First-principles data

We ran PET-OMat-S (machine-learned potential) on In3GaP4O16 (C2) and found that its cell volume per atom is 9.8 A^3/atom.